Task: estimate the r2SCAN meta-GGA result for perovskite ThTaN$_3$.
Answer: calculated density 11.42 g cm⁻³, signed distance to the hull of all other phases (positive above) 227 meV/atom and cohesive energy 7.14 eV atom⁻¹